When [Cu(SO$_{3}$)(H$_{2}$O)]⁻(aq) (linear, singlet, ligand bound by 1 S; ligand, in any protonation state: sulfite) is calculated with ωB97M-V/SMD//B3LYP-D4 with no outer waters, the WBI(Cu–S_ligand) is 0.47 and the Wiberg bond index (WBI) of the Cu–water bond is 0.15.